Computed values

HSE predicts that HgAl$_{2}$Te$_{4}$ (I$\bar{4}$2m) has a calculated least direct gap of 2.04 eV. r2SCAN+U predicts that Mn$_{2}$MoO$_{5}$ (C2/m) has a net magnetic moment of 0.0 μB per atom. r2SCAN+U gives double perovskite Ca$_{2}$FeWO$_{6}$ a largest atomic moment of 3.44 μB, a magnetisation of 0.00 T and a lead of parallel spins over the best other order of -7 meV per magnetic atom. PBEsol+DMFT at 600 K gives Na$_{2}$MnO$_{4}$ (disodium manganate) (Cmcm) (double counting: following, kelvin: 600) a magnetic ions' share of the states at the poorer edge of that gap of 0.0 %.